DFT results

D022 Al3Nb (+0.75% biaxial strain in the (001) plane) was studied in MS2, where its density of states within about 0.2 eV of the Fermi level equals 0.122 states/eV per atom, its energy relative to the unstrained cell equals 1.863 meV/atom and its mean in-plane stress, positive in tension equals 2.469 GPa. Within DFT (PBE), tetragonal Zr2BiLiO6 [#123] is found to have a volume of 14.1 Å³/atom. Within DFT (PBE), tetragonal In2PAs [#115] is found to have an energy of formation of -0.23 eV/atom. Within DFT (PBEsol), trigonal Al2GaInS6 [#164] is found to have a density of 3.647 g/cm³, a mean distance to the nearest neighbour of 2.396 Å, a lattice constant a of 3.879 Å, a lattice constant c of 15.05 Å and a mean distance from the S site to its first shell of neighbours of 2.412 Å. Within DFT-LDA, Pb2TiTaO6 [P4/mmm] (-0.8% uniaxial strain along [110]) is found to have a volume of 12.4 Å³/atom. Within PBE+D3(BJ), InNbS2Se2 [Pm] (+1.5% uniaxial strain along [001]) is found to have a volume of 23.3 Å³/atom. Within rev-vdW-DF2, trigonal GeBi3SbTe7 [#156] (at 1 GPa) is found to have a mean electron mass of 0.11 m_e. HfTi3O8 [P-4m2] was studied in GFN1-xTB (tight binding), where its calculated smallest direct gap equals 1.528 eV. Within MACE-MPA-0 (machine-learned potential), monoclinic Ga2MoMn [#11] is found to have a bulk modulus of 114 GPa. Within DFT-LDA, trigonal Hg6S2Se3Te [#156] (+1% biaxial strain in the (0001) plane) is found to have an energy relative to the unstrained cell of 1.554 meV/atom and a mean in-plane stress, positive in tension of 0.893 GPa. Within vdW-DF2, tetragonal NiBaS2 [#129] (-2% uniaxial strain along [110]) is found to have an energy relative to the unstrained cell of 3.958 meV/atom and a uniaxial stress, positive in tension of -2.608 GPa. Within DFT (PBEsol), trigonal NiCoRuSi6 [#156] (at 1.5 GPa) is found to have a density of states within about 0.2 eV of the Fermi level of 0.343 states/eV per atom.